- strontium hydride fluoride (F-43m, No. 216), -1.5% biaxial strain parallel to (001): PET-OMAD-S+D3(BJ) (machine-learned potential) volume 15.3 Å³/atom
- PtSe2, sheet, -2% biaxial strain in its plane: RPBE strain energy per atom 9.700 meV atom⁻¹, avg. in-plane σ<sub>2D</sub> (tension > 0) -1.897 N/m
- Zr3AlN (Cmcm), -1.5% biaxial strain in the (001) plane: GGA-PBEsol density of electronic states g(E) within roughly 0.2 eV on either side of the Fermi level 0.609 states/eV per atom
- HfTiV<sub>2</sub>O<sub>8</sub> (Cmm2, No. 35), -2% biaxial strain parallel to (010): GGA-PBEsol magnetic moment per atom 0.17 μB/atom
- lead zirconate titanate 50/50 (Pmm2, No. 25), -1% biaxial strain parallel to (001): HSE03 computed band gap 3.36 eV
- PtPdZn<sub>2</sub> (Pmmm, No. 47), -2% biaxial strain parallel to (001): GGA-PBEsol volume 13.6 Å³/atom
- C14 ScFe<sub>2</sub> (P6<sub>3</sub>/mmc, No. 194), -3% (10-10) biaxial strain, out-of-plane dimension fixed: GGA-PBEsol computed band gap 0.00 eV
- HgPbO<sub>3</sub> (Cmcm, No. 63): GGA-PBEsol (remark: doubtful) density of electronic states g(E) within roughly 0.2 eV on either side of the Fermi level 0.086 states/eV per atom
- PtCu<sub>5</sub> (Cmmm, No. 65), under uniaxial strain of +2% in the [001] direction, other dimensions fixed: PET-OMAD-S (machine-learned potential) strain energy per atom 3.112 meV atom⁻¹, applied uniaxial stress (σ > 0 for tension) 4.105 GPa
- trigonal tellurium (P3<sub>1</sub>21, No. 152), [1-100]–[0001] shear strain: +4.5%: PBE+D3(BJ) min. optical phonon freq. at Γ (imag. as negative) 78.96 cm-1
- ordered Na<sub>0.75</sub>Li<sub>0.25</sub>I (P-43m, No. 215): PET-OMAD-S (machine-learned potential) volume 40.6 Å³/atom
- SiSn (P-3m1): PW91 density of electronic states g(E) within roughly 0.2 eV on either side of the Fermi level 0.290 states/eV per atom
- ScInGa<sub>2</sub>O<sub>6</sub> (Cm, No. 8): revPBE volume 12.6 Å³/atom
- ScCu<sub>2</sub> (I4/mmm, No. 139), +0.8% biaxial strain parallel to (001): GGA-PBE min. optical phonon freq. at Γ (imag. as negative) 144.6 cm-1
- CoNiO<sub>2</sub> (R-3m, No. 166), -3.6% biaxial strain parallel to (0001): GGA-PBE computed band gap 0.00 eV
- Cs<sub>2</sub>NaAuCl<sub>6</sub> (I4/mmm, No. 139): GGA-PBEsol electron band mass 1.73 mₑ